AgLi2I3 [#36] | r2SCAN+rVV10 | volume: 32.8 Å³/atom
TiNaKGeO5 [#1] | r²SCAN | formation energy: -2.33 eV/atom